DFT results

| formula | symmetry | case | functional | remark | result |
|---|---|---|---|---|---|
| La2 Li1 Si2 Zn1 | #187 | in the La₂CuZnSi₂ lattice | PBEsol | - | mean density of states in a window of roughly ±0.2 eV centred on E_F 0.750 states/eV per atom; isotropically averaged Drude plasma energy 2.675 eV; unscreened plasma energy in the basal plane 2.830 eV; ω_p ∥ c 2.333 eV; direction-averaged ρλ 21.62 10⁻¹⁶ Ω m²; resistivity–mean free path product in the basal plane 19.59 10⁻¹⁶ Ω m² |
| Zn3Al | Pm-3m | - | PET-OMat-S (machine-learned potential) | - | heat of formation 0.02 eV/atom |
| Mn1 Nb2 V1 | #225 | - | HSEsol | - | average band velocity magnitude at E_F 4.935 10⁵ m/s |
| Co1 I1 Te1 | #59 | pressure: 1 GPa | rVV10 | - | lowest optical phonon frequency at Γ (imaginary shown as negative) 51.99 1/cm |
| Ga1 Hf1 Mo1 | #74 | - | r2SCAN | - | heat of formation -0.36 eV/atom |
| Co1 Pt1 Si1 | #216 | - | r2SCAN | - | e-ph coupling constant 0.149; electron mean free path (EMFP) at 300 K 23.12 nm |
| Al2 In1 P3 | #44 | - | PET-OMAD-S (machine-learned potential) | - | Debye temperature Θ_D from the average sound velocity 394.9 K |
| Al1 Co1 Mn2 | #216 | biaxial ε_∥ = +1.5%, (110) plane | r2SCAN+rVV10 | - | energy relative to the unstrained structure 5.345 meV atom⁻¹; mean in-plane stress σ_∥ (positive = tensile) 4.348 GPa |
| Ir1 Mg1 Ti2 | #225 | - | PBEsol | without LO-TO splitting | ω_max(Γ) 337 1/cm |
| ZnHgO2 | C2/c | -4.5% biaxial strain in the (001) plane, other dimensions held | r2SCAN | - | energy relative to the unstrained structure 56.52 meV atom⁻¹; mean in-plane stress σ_∥ (positive = tensile) -17.23 GPa |
| Al2Zr2Zn | I4/mmm | - | HSE06 | doubtful: it includes the strain energy of another functional's geometry | heat of formation -0.30 eV/atom |
| Ge3Si3C2 | Pmm2 | - | r2SCAN | - | heat of formation 0.38 eV/atom |